First-principles data

## Si(100)-(2×1), with one Br on each dimer atom, one impact of a neutral 50 eV Ar atom, incident at 30° from the normal, on a line that passes 1.73 Å from Br 2.1 Å above the top and 1.54 Å from Si 1.2 Å below the top, slab at 0 K, depths below the host's highest atom, negative above it
r2SCAN molecular dynamics results
remark: one trajectory, not a mean
kinetic energy of the projectile at t = 0.8 fs: 50.04 eV
kinetic energy of the projectile at t = 5 fs: 49.98 eV
kinetic energy of the projectile at t = 9.2 fs: 49.46 eV
kinetic energy of the projectile at t = 13.4 fs: 47.16 eV
kinetic energy of the projectile at t = 17.8 fs: 41.50 eV
kinetic energy of the projectile at t = 22.6 fs: 36.03 eV

## α-cristobalite SiO2(101) with 4.9 × 10¹⁴ F atoms/cm², one impact of a neutral 25 eV Ar atom, θ = 0° from the surface normal, impact parameter b = 0.67 Å (F, height 0.9 Å) and 1.21 Å (Si, depth 0.6 Å), T_slab = 0 K, depth = 0 at the topmost host atom, negative above
r2SCAN molecular dynamics results
remark: one trajectory, not a mean
kinetic energy of the projectile at t = 1.2 fs: 25.00 eV
kinetic energy of the projectile at t = 7.1 fs: 24.85 eV
kinetic energy of the projectile at t = 13 fs: 23.23 eV
kinetic energy of the projectile at t = 20.4 fs: 12.84 eV
kinetic energy of the projectile at t = 31.6 fs: 7.28 eV
kinetic energy of the projectile at t = 42.7 fs: 6.88 eV